DFT results

| formula | symmetry | case | theory | defect formation enthalpy ΔHf [eV] |
|---|---|---|---|---|
| GeY | C2/c, no. 15 | neutral Ge-on-Y antisite defect (Ge_Y), 32-atom supercell, Ge-rich conditions | DFT (r2SCAN) | 1.20 |
| V | Pm3̄n, no. 223 | neutral monovacancy (Vac_V) (12-fold site), 32-atom supercell, referenced to the pure elements | MEAM (force field) | 2.22 |
| CaLa₂Pt₂ | P4/mbm, no. 127 | neutral La vacancy (V_La), 30-atom supercell, referenced to the pure elements | MACE-MPA-0 (machine-learned potential) | 2.42 |
| Fe3PdNi4 | Pmma | neutral Pd-on-Fe antisite (site 1 of 3), 32-atom cell, from the pure elements | MACE-MPA-0 (machine-learned potential) | 0.31 |